Calculated properties

When the reaction O-H* + Ru(dmbd)(CO)3 → O-Ru(CO)3(dmbd·H)* (Ru(dmbd)(CO)3 = tricarbonyl(2,3-dimethylbutadiene)ruthenium) at a full inhibitor layer of bis(dimethylamino)dimethylsilane (bound by SiMe2(NMe2)2 + H* → SiC4H12N* + C2H7N; 0.7 per nm²) on SiOCH model surface of methylated a-SiO$_{2}$ (2.8 Si-CH$_{3}$/nm², 1.4 OH/nm²) (supercell area 1.45 nm², p$_{gas}$ = 10 Pa) is calculated with transition-state theory on HSE06-D3(BJ)//r²SCAN+rVV10 (remark: not checked against measurements; one patch of a glass that a learned potential made; the product can fall back, so it assumes a further step that takes 1 s; the slab may have a lower form; with estimated vibrations), the log₁₀ of the net reaction rate per surface site (s⁻¹) at 150 °C, side reactions ignored is -39.7, the log₁₀ of the net reaction rate per surface site (s⁻¹) at 250 °C, side reactions ignored is -35.0 and the log₁₀ of the net reaction rate per surface site (s⁻¹) at 350 °C, side reactions ignored is -31.9.